{"formula": "triclinic SnGe3S8", "sg": "P1, no. 1", "xc": "DFT-PBEsol", "bulk modulus B [GPa]": 17}
{"formula": "Ta2Mn", "sg": "I4/mcm", "xc": "DFT-HSE06", "bulk modulus B [GPa]": 142}